DFT results

Task: estimate the AM05 result for Na2TaNbO6 in Imm2 (remark: doubtful).
Answer: harmonic mean of the directional hole effective masses 1.585 mₑ

Q: What does r2SCAN+D3(BJ) give for ordered Ga₀.₈₇₅Al₀.₁₂₅S in P3m1 (ε_biax = +2% in the (0001) plane, all other strains zero)?
A: The harmonic mean of the directional hole effective masses is 0.658 mₑ, the ΔE vs. the undeformed cell is 8.026 meV/atom and the mean in-plane stress (negative in compression) is 2.860 GPa.

Task: estimate the GGA-PBEsol result for LuGaCl₆ in C2.
Answer: harmonic mean of the directional hole effective masses 1.862 mₑ

Q: What does GGA-PBEsol give for NaClF₆ in R3̄m?
A: The harmonic mean of the directional hole effective masses is 4.041 mₑ.

Q: What does SCAN give for MgLa2SnO6 in R-3 (remark: doubtful)?
A: The harmonic mean of the directional hole effective masses is 1.662 mₑ.

Q: What does GGA-PBEsol give for SrCuSF in P4/nmm (-3.6% uniaxial strain parallel to [001]) (remark: doubtful)?
A: The harmonic mean of the directional hole effective masses is 0.874 mₑ.

Q: What does LDA give for C₃H₅N₃O₈ in Cmc2₁ (remark: doubtful)?
A: The harmonic mean of the directional hole effective masses is 7.468 mₑ.

Q: What does TPSS give for Cs₂LiInCl₆ in Fm3̄m (in the Cs₂LiFeCl₆ lattice) (remark: doubtful)?
A: The harmonic mean of the directional hole effective masses is 1.375 mₑ.

Task: estimate the optB88-vdW result for Ga₅AlP₂As₄ in Pmm2.
Answer: harmonic mean of the directional hole effective masses 0.140 mₑ

Q: What does vdW-DF-C09 give for FeN₃O₃Br in P6₃mc (remark: doubtful)?
A: The harmonic mean of the directional hole effective masses is 5.115 mₑ.

Q: What does GGA-PBEsol give for MgSe₂ in Pa3̄ (in the MgTe₂ lattice) (remark: doubtful)?
A: The harmonic mean of the directional hole effective masses is 0.892 mₑ.

Task: estimate the r²SCAN result for 3R-LaCuO₂ (ε_biax = +3% in the (112̄0) plane, all other strains zero) (remark: doubtful).
Answer: harmonic mean of the directional hole effective masses 2.213 mₑ